{"formula": "Zr5Ge3O", "sg": "P63/mcm", "xc": "r2SCAN", "number of electrons in occupied 2p states per O atom": 4.9, "DOS-weighted average of E − EF over occupied O 2p states [eV]": -6.47}
{"formula": "Nd2Zr2O7", "sg": "Fd-3m", "xc": "r2SCAN", "number of electrons in occupied 5d states per Nd atom": 1.2, "VBM-referenced center of mass of the occupied Nd 5d partial DOS [eV]": -2.38, "number of electrons in occupied 4d states per Zr atom": 1.7, "VBM-referenced center of mass of the occupied Zr 4d partial DOS [eV]": -2.82, "number of electrons in occupied 2p states per O atom": 4.9, "VBM-referenced center of mass of the occupied O 2p partial DOS [eV]": -1.75}
{"formula": "Cs3BS3", "sg": "P2_1/c, monoclinic", "xc": "r2SCAN+rVV10", "number of electrons in occupied 5p states per Cs atom": 6.0, "VBM-referenced center of mass of the occupied Cs 5p partial DOS [eV]": -8.30, "number of electrons in occupied 2p states per B atom": 2.3, "number of electrons in occupied 3p states per S atom": 4.9, "VBM-referenced center of mass of the occupied S 3p partial DOS [eV]": -1.69}
{"formula": "C23H15NO", "sg": "P-1", "xc": "r2SCAN+rVV10", "number of electrons in occupied 2p states per C atom": 2.8, "VBM-referenced center of mass of the occupied C 2p partial DOS [eV]": -4.84, "number of electrons in occupied 1s states per H atom": 0.7, "VBM-referenced center of mass of the occupied H 1s partial DOS [eV]": -5.69, "number of electrons in occupied 2p states per O atom": 4.6, "VBM-referenced center of mass of the occupied O 2p partial DOS [eV]": -3.14}
{"formula": "Cs2K2PuO6", "sg": "C2/m", "xc": "r2SCAN", "number of electrons in occupied 5p states per Cs atom": 5.9, "VBM-referenced center of mass of the occupied Cs 5p partial DOS [eV]": -7.35, "number of electrons in occupied 3p states per K atom": 6.0, "VBM-referenced center of mass of the occupied K 3p partial DOS [eV]": -11.93, "number of electrons in occupied 6d states per Pu atom": 1.7, "VBM-referenced center of mass of the occupied Pu 6d partial DOS [eV]": -2.80}
{"formula": "Cu(SCN)2", "sg": "P-1, triclinic", "xc": "r2SCAN+rVV10", "number of electrons in occupied 3d states per Cu atom": 9.4, "VBM-referenced center of mass of the occupied Cu 3d partial DOS [eV]": -2.56, "number of electrons in occupied 2p states per C atom": 2.1, "VBM-referenced center of mass of the occupied C 2p partial DOS [eV]": -4.62, "number of electrons in occupied 2p states per N atom": 3.8, "VBM-referenced center of mass of the occupied N 2p partial DOS [eV]": -4.52}
{"formula": "AsTeO5", "sg": "C2/c, monoclinic", "xc": "r2SCAN", "number of electrons in occupied 4s states per As atom": 0.6, "DOS-weighted average of E − EF over occupied As 4s states [eV]": -10.77, "number of electrons in occupied 4p states per As atom": 1.1, "DOS-weighted average of E − EF over occupied As 4p states [eV]": -6.79, "number of electrons in occupied 5s states per Te atom": 1.2, "DOS-weighted average of E − EF over occupied Te 5s states [eV]": -9.69}
{"formula": "RbCu2IBr2", "sg": "P2_1/m, monoclinic", "xc": "r2SCAN+rVV10", "number of electrons in occupied 4p states per Rb atom": 6.0, "VBM-referenced center of mass of the occupied Rb 4p partial DOS [eV]": -10.77, "number of electrons in occupied 3d states per Cu atom": 9.9, "VBM-referenced center of mass of the occupied Cu 3d partial DOS [eV]": -1.33, "number of electrons in occupied 5p states per I atom": 5.4, "VBM-referenced center of mass of the occupied I 5p partial DOS [eV]": -3.45}
{"formula": "Ti4CoIr3", "sg": "I4/mmm, tetragonal", "xc": "r2SCAN", "number of electrons in occupied 3d states per Ti atom": 2.9, "DOS-weighted average of E − EF over occupied Ti 3d states [eV]": -3.03, "number of electrons in occupied 3d states per Co atom": 7.7, "DOS-weighted average of E − EF over occupied Co 3d states [eV]": -2.82, "number of electrons in occupied 5d states per Ir atom": 8.0, "DOS-weighted average of E − EF over occupied Ir 5d states [eV]": -4.05}
{"formula": "SrPd4Ga8", "sg": "I4/mmm, tetragonal", "xc": "r2SCAN", "number of electrons in occupied 4d states per Pd atom": 9.3, "DOS-weighted average of E − EF over occupied Pd 4d states [eV]": -3.74, "number of electrons in occupied 4s states per Ga atom": 1.1, "DOS-weighted average of E − EF over occupied Ga 4s states [eV]": -6.65, "number of electrons in occupied 4p states per Ga atom": 2.1, "DOS-weighted average of E − EF over occupied Ga 4p states [eV]": -3.90}
{"formula": "V3OF11", "sg": "P1", "xc": "r2SCAN+U+rVV10", "number of electrons in occupied 3d states per V atom": 2.7, "VBM-referenced center of mass of the occupied V 3d partial DOS [eV]": -3.91, "number of electrons in occupied 2p states per O atom": 4.4, "VBM-referenced center of mass of the occupied O 2p partial DOS [eV]": -2.59, "number of electrons in occupied 2p states per F atom": 5.5, "VBM-referenced center of mass of the occupied F 2p partial DOS [eV]": -3.78}
{"formula": "La3NiPt2ZnSn2", "sg": "Amm2, orthorhombic", "xc": "r2SCAN", "number of electrons in occupied 5d states per La atom": 2.3, "DOS-weighted average of E − EF over occupied La 5d states [eV]": -2.55, "number of electrons in occupied 4f states per La atom": 0.2, "DOS-weighted average of E − EF over occupied La 4f states [eV]": -1.92, "number of electrons in occupied 3d states per Ni atom": 8.9, "DOS-weighted average of E − EF over occupied Ni 3d states [eV]": -1.64}
{"formula": "Ca3Ga4", "sg": "Immm, orthorhombic", "xc": "r2SCAN", "number of electrons in occupied 4s states per Ga atom": 1.2, "DOS-weighted average of E − EF over occupied Ga 4s states [eV]": -6.26, "number of electrons in occupied 4p states per Ga atom": 2.8, "DOS-weighted average of E − EF over occupied Ga 4p states [eV]": -1.97}
{"formula": "InV4Se8", "sg": "F-43m, cubic", "xc": "r2SCAN", "number of electrons in occupied 5s states per In atom": 1.0, "VBM-referenced center of mass of the occupied In 5s partial DOS [eV]": -6.80, "number of electrons in occupied 5p states per In atom": 1.6, "number of electrons in occupied 3d states per V atom": 3.7, "VBM-referenced center of mass of the occupied V 3d partial DOS [eV]": -2.01, "number of electrons in occupied 4p states per Se atom": 4.5}
{"formula": "La2YAg3", "sg": "P4/mmm", "xc": "r2SCAN", "number of electrons in occupied 5d states per La atom": 2.3, "DOS-weighted average of E − EF over occupied La 5d states [eV]": -1.69, "number of electrons in occupied 4f states per La atom": 0.1, "DOS-weighted average of E − EF over occupied La 4f states [eV]": -1.45, "number of electrons in occupied 4d states per Y atom": 2.1, "DOS-weighted average of E − EF over occupied Y 4d states [eV]": -1.90}
{"formula": "CaGd2O4", "sg": "Fd-3m", "xc": "r2SCAN", "number of electrons in occupied 5d states per Gd atom": 1.2, "VBM-referenced center of mass of the occupied Gd 5d partial DOS [eV]": -2.05, "number of electrons in occupied 4f states per Gd atom": 7.1, "VBM-referenced center of mass of the occupied Gd 4f partial DOS [eV]": -1.97, "number of electrons in occupied 2p states per O atom": 5.0, "VBM-referenced center of mass of the occupied O 2p partial DOS [eV]": -1.55}